First-principles data

Task: estimate the r2SCAN+rVV10 result for C22H28K2O14 (P-1).
Answer: per-atom electron population of the occupied O(2p) states 4.9 and occupied O 2p band center relative to the valence band maximum -3.12 eV

Q: What does r2SCAN+rVV10 shifted to the HSE06 gap give for IOY (P4/nmm)?
A: The long-wavelength limit of the optical refractive index n∞ is 2.12, the electronic dielectric constant is 4.51, the refractive index at a wavelength of 589 nm is 2.18, the birefringence in the long-wavelength limit is 0.119, the birefringence (λ = 589 nm) is 0.134 and the Abbe no. is 26.